Computed values

r²SCAN + SOC gives ScCr2B6 [P6/mmm] a MAE per unit volume of -0.39 MJ/m³, a magnetocrystalline anisotropy energy of -0.093 meV per magnetic atom and a spin magnetization of 0.52 T.
r2SCAN meta-GGA predicts that CaNi4Zn [F-43m] has a density of states at the Fermi level of 1.00 per eV per atom.
r2SCAN meta-GGA gives BaNiCuAl5 [Imm2] a barium electric field gradient (Vzz) of 9.04 ×10²¹ V/m², an asymmetry parameter of the electric field gradient at Ba of 0.49, a Ba quadrupolar coupling constant CQ (absolute value) of 51.6 MHz, a highest nuclear quadrupole resonance frequency of barium of 26.8 MHz, a nickel electric field gradient (Vzz) of -1.40 ×10²¹ V/m² and an asymmetry parameter of the electric field gradient at Ni of 0.54.
r2SCAN meta-GGA predicts that Co2VSe4 [Cm] has a saturation magnetisation μ_0M_s of 0.29 T and a spin polarization at the Fermi level of 100 %.
r²SCAN+rVV10 predicts that La6Sb2As3Se [C2/m] has a volume-normalised absorption cross-section of a small spherical particle in water over 400–700 nm of 10 μm²/μm³ and a volume-normalised absorption cross-section of a small spherical particle in water over 700–1350 nm of 3.4 μm²/μm³.
r2SCAN meta-GGA predicts that MoB3 [R-3m] has an E_form of -0.34 eV per atom.
HSE06 hybrid DFT gives CaZnF4 [I41/amd] a calculated band gap of 7.33 eV.
r2SCAN meta-GGA predicts that BaLa3Ru [Pmmm] has a Ru 4d electron count per atom (filled states) of 7.4 and a mean energy of the filled ruthenium 4d states measured from the Fermi level of -2.35 eV.
HSE06 hybrid DFT predicts that Pu(PO4)F [Pnma] has a calculated Eg^dir of 2.93 eV.
r²SCAN+rVV10 gives C14H16N2O6Zn [P-1] an elastic constant C11 of 35.0 GPa, an elastic constant C12 of 12.6 GPa, an elastic constant C13 of 14.6 GPa, an elastic constant C22 of 19.9 GPa, an elastic constant C23 of 10.4 GPa and an elastic constant C33 of 24.4 GPa.
r2SCAN meta-GGA predicts that Rb2PbBe2F8 [R-3m] has a splitting of the top two valence bands of 0.64 eV.
r2SCAN meta-GGA predicts that CaFeB4 [Pbam] has a d ln M/d ln V of 2.44 and a bulk modulus −V(∂P/∂V) of 180 GPa.